DFT results

- Sr2PbSnO6 (strontium lead tin oxide) in No. 14, (010) facet, 11.8 Å film: PBEsol+D3(BJ) (remark: doubtful: it includes the strain energy of another functional's geometry) surface energy 1.52 J m⁻²
- Mg2CdHgZn2Te6 in No. 5: DFT (r2SCAN) me* 0.12 m_0
- intermetallic NbNi2, (001) film, about 11 Å thick (on the ordered crystal's own axes), with Ti for the outermost Nb: hybrid DFT (HSE06) calculated band-gap energy 0.00 eV
- Ba3ScSn2O9 in P-3m1, Ge substituting for Sn, 1 in 6: DFT (PBEsol) substitution energy 0.01 eV
- intermetallic ScPdAuZn in No. 216, (110) facet, 13.5 Å film: DFT (r2SCAN) calculated band-gap energy 0.00 eV
- Nb2FeB2 in P4/mbm, Ru substituting for Fe, 1 in 6: hybrid DFT (HSE06) electronic DOS in a window of about ±0.4 eV centered on the Fermi energy 0.269 states/eV per atom, electron spin polarization in an energy window around EF -10.73 %, net spin magnetic moment per cell 10.74 Bohr magnetons, maximum atom-resolved spin moment 2.879 Bohr magnetons
- MgZn2S3 (magnesium zinc sulfide) in No. 186, neutral Mg self-interstitial, 36-atom cell, from the pure elements: DFT (PBEsol) defect formation enthalpy ΔHf 1.91 eV
- Cd2Zn4S3Se3 in P3m1, neutral S vacancy (site 3 of 3), 48-atom cell, from the pure elements: DFT (PBEsol) defect formation enthalpy ΔHf 3.59 eV
- TlHgCl3 (thallium mercury chloride) in No. 62, (100) facet, 9.1 Å film: DFT (PBEsol) E_vac − E_CBM 3.98 eV
- Ba2Pd6AlB (barium palladium aluminum boride) in No. 12, neutral Ba self-interstitial, 30-atom cell: vdW-DF3-opt1 electronic DOS in a window of about ±0.4 eV centered on the Fermi energy 0.386 states/eV per atom
- BaPt2As2 in I4/mmm, neutral Pt vacancy (4-fold site), 30-atom cell: DFT (LDA) electronic DOS in a window of about ±0.4 eV centered on the Fermi energy 0.371 states/eV per atom
- intermetallic Ta15W in No. 221, Nb at the Ta position (site 1 of 4), 1 in 30: DFT (r2SCAN) substitution energy 0.02 eV
- Pb6Se5Te in No. 12, (010) facet, 6.5 Å film: DFT (LDA) (remark: doubtful: it includes the strain energy of another functional's geometry) surface energy 0.71 J m⁻²
- Au3Ag2In in P2/m, (001) surface, 6.4 Å film: TM (remark: doubtful: the k-mesh, or the interpolation on it, may be too coarse) electronic DOS in a window of about ±0.2 eV centered on the Fermi energy 0.387 states/eV per atom
- SnPtS4 in P2/m: r²SCAN+D3(BJ)-ATM+SOC cell volume per atom 21.1 Å3/atom
- NaMg2InSe4 in I-42m, (100) surface, 15.6 Å film: PBEsol+D3 E_vac − E_CBM 4.20 eV